Calculated properties

1. tetragonal PZT 50/50 in P4/mmm, in the Ba2ZrTiO6 lattice: MACE-MPA-0 (machine-learned potential) (remark: without LO-TO splitting) highest zone-center phonon 700 cm⁻¹
2. MoSSe, sheet, -1% biaxial strain in its plane: PBE (remark: without LO-TO splitting) highest zone-center phonon 433 cm⁻¹
3. CuPt-type InGaAs2: PBEsol (remark: without LO-TO splitting) highest zone-center phonon 246 cm⁻¹
4. tetragonal LiAgIn2S4 in I-4: PET-OMat-S (machine-learned potential) (remark: without LO-TO splitting) highest zone-center phonon 336 cm⁻¹